Computed values

crystal	space group	functional	result
sodium lithium plutonium chloride Na2LiPuCl6	R3	r2SCAN+U	magnetisation 0.23 T
half-Heusler TiNiSb	-	DFT-r2SCAN	absorption of a small sphere in water (400 to 700 nm) 7.8 μm²/μm³; absorption of a small sphere in water (700 to 1350 nm) 4.4 μm²/μm³